In experiments on unstrained CsPbBr3 (orthorhombic, Pnma), the density is 4.87 g/cm³ (300 K). In experiments on unstrained CsPbBr3 (perovskite, Pm-3m), a = 5.874 Å (high-temperature form). cubic perovskite CsPbBr3 (-0.8% strain applied along the [111] axis) was studied in r²SCAN, where its lattice constant a equals 5.940 Å, its density equals 4.593 g/cm³, its mean distance to the nearest neighbour equals 3.213 Å, its shortest distance from Pb to its first shell of neighbours equals 2.970 Å, its longest distance from Pb to its first shell of neighbours equals 2.970 Å and its mean transverse strain equals 0.319 %.